Ac2Te6Tl3Y in C2/m, #12 / SOGGA11-X (remark: doubtful: it includes the strain energy of another functional's geometry) / alloy formation enthalpy from the R-3m parent compounds AcTlTe2 and YTlTe2: 9.856 meV/atom